{"compound": "Mg5Se2Te3", "space_group": "I-4m2", "system": "ε_[001] = +1.6%, uniaxial", "method": "optB88-vdW", "total energy per atom referenced to zero strain [meV atom⁻¹]": 0.500, "tension-positive uniaxial stress [GPa]": 0.343}